An O atom (bonded to 1 In, 1 Ga and 2 Zn; 3.33 Å from the defect) at an O vacancy holding one H (charge +1; as H on metal; the missing O was bonded to 2 In and 1 Zn; nearest metals In at 1.9 Å, In at 2.0 Å, In at 3.2 Å, Zn at 3.4 Å and In at 3.4 Å) in amorphous InGaZnO4 of low density (5.53 g/cm³) was studied in r2SCAN (remark: not checked against measurements; a learned potential made the glass; includes a lasting rearrangement of the glass; without the cell's charged background, about 0.2 eV higher per unit of positive charge; with the core hole its sign may differ), where its initial-state oxygen 1s core-electron binding energy minus its mean value in the film without defects equals 0.28 eV and its initial-state oxygen 1s core-electron binding energy minus that of the same atom without the defect equals 0.08 eV.